Simulation summary

NpKRb2S4 in P2/m was studied in r2SCAN+rVV10, where its CBM effective mass equals 6.10 mₑ.